DFT (r2SCAN) run on PdSi2P3 [Imm2], neutral native Si interstitial (Si_{i}), 30 atoms per supercell (remark: doubtful: the average over energy may be far from the value at the Fermi level itself, and can even change the other way) finished: N(E) within ~0.4 eV of EF = 0.154 states/eV per atom
BLYP run on C11b Cr2Al [I4/mmm] finished: N(E) within ~0.4 eV of EF = 0.781 states/eV per atom
DFT (r2SCAN) run on barium niobium oxide (Ba2Nb5O9) [P4/mmm], Ru dopant on a Nb site (Ru_{Nb}) (5-fold site), substitution level 1/10 finished: N(E) within ~0.4 eV of EF = 0.201 states/eV per atom
DFT (r2SCAN) run on infinite-layer CaCuO2 finished: N(E) within ~0.4 eV of EF = 0.173 states/eV per atom